| compound | symmetry | system | theory | remark | result |
|---|---|---|---|---|---|
| monoclinic ZnPVO5 | C2/c, No. 15 | neutral phosphorus antisite on the vanadium site, 32-atom simulation cell, with respect to the elemental phases | r²SCAN | doubtful: the cell's symmetry or starting geometry may have kept it from a lower structure | formation energy 6.20 eV |
| orthorhombic silicon | P2221, No. 17 | arsenic at a substitutional site (site 7 of 7), sublattice concentration 1/36 | PBEsol | - | ΔE_sub 0.52 eV |
| TiV3C2P2 | P3m1 | Se substituting for P (next to 3 Ti and 3 V), 1 in 8 | rev-vdW-DF2 | doubtful: it includes the strain energy of another functional's geometry | ΔE_sub 0.46 eV |
| tetragonal Pb4GeTe5 | I4, No. 79 | - | HSE06 | - | calculated VBM–CBM gap 1.27 eV |